Computed values

formula & space group & theory & valence-band spin-splitting energy [meV] & k-linear spin-splitting coefficient of the valence band [eV Å] & spin splitting ΔCB [meV] & spin-splitting coefficient α for conduction electrons [eV Å] \\
\hline
Na4ZrMo4O16 & I4_1/a & r²SCAN + spin-orbit coupling & 0.00 & 0.00 & 0.00 & 0.00 \\